DFT results

Ba1 Pt1 Te1 (space group Cmcm); PET-MAD-S 1.6+D3(BJ) (machine-learned potential); bulk modulus B: 63 GPa
Mg3Nb6O11 (space group P-3m1), Y substituting for Mg (6-fold site), 1 in 6; HSE06 (remark: doubtful: it includes the strain energy of another functional's geometry); energy of substitution: 0.02 eV
Ga1 P1 Ru2 (space group P4/mmm); LDA; mean density of states in a window of roughly ±0.4 eV centred on E_F: 0.285 states/eV per atom
P12 Ru4 Y1 (space group Im-3), S_{P} defect, 1 in 24; HSE06 (remark: doubtful: it includes the strain energy of another functional's geometry); energy of substitution: -0.26 eV